Computed values

Task: estimate the r²SCAN result for La2MnInS5 (space group Cmc21).
Answer: average atomic basin volume of lanthanum from Bader analysis 21.0 Å³, average atomic basin volume of manganese from Bader analysis 12.9 Å³, average atomic basin volume of indium from Bader analysis 18.7 Å³ and average atomic basin volume of sulfur from Bader analysis 26.5 Å³

Task: estimate the r²SCAN result for TaRu2Be (space group Fm-3m).
Answer: average atomic basin volume of tantalum from Bader analysis 12.4 Å³, average atomic basin volume of ruthenium from Bader analysis 19.3 Å³ and average atomic basin volume of beryllium from Bader analysis 3.2 Å³

Task: estimate the r2SCAN+rVV10 result for Ce2Cs2PuSe6 (space group #12).
Answer: average atomic basin volume of cesium from Bader analysis 39.3 Å³, average atomic basin volume of cerium from Bader analysis 20.7 Å³, average atomic basin volume of plutonium from Bader analysis 21.3 Å³ and average atomic basin volume of selenium from Bader analysis 39.4 Å³

Q: What does r2SCAN+rVV10 give for As3I7S (space group #8)?
A: The average atomic basin volume of arsenic from Bader analysis is 18.7 Å³, the average atomic basin volume of sulfur from Bader analysis is 29.9 Å³ and the average atomic basin volume of iodine from Bader analysis is 42.6 Å³.

Task: estimate the r2SCAN+rVV10 result for CaCdI4 (space group #12).
Answer: average atomic basin volume of calcium from Bader analysis 14.3 Å³, average atomic basin volume of cadmium from Bader analysis 18.9 Å³ and average atomic basin volume of iodine from Bader analysis 48.5 Å³

Task: estimate the r²SCAN result for B6CaIr12 (space group #166).
Answer: average atomic basin volume of calcium from Bader analysis 13.7 Å³, average atomic basin volume of iridium from Bader analysis 16.0 Å³ and average atomic basin volume of boron from Bader analysis 6.6 Å³

Q: What does r²SCAN give for Y6C2OSe3 (space group C2/m)?
A: The average atomic basin volume of yttrium from Bader analysis is 14.9 Å³, the average atomic basin volume of carbon from Bader analysis is 21.1 Å³, the average atomic basin volume of oxygen from Bader analysis is 16.3 Å³ and the average atomic basin volume of selenium from Bader analysis is 29.2 Å³.

Q: What does r²SCAN give for Sc13Zr3 (space group Amm2)?
A: The average atomic basin volume of scandium from Bader analysis is 19.8 Å³ and the average atomic basin volume of zirconium from Bader analysis is 43.9 Å³.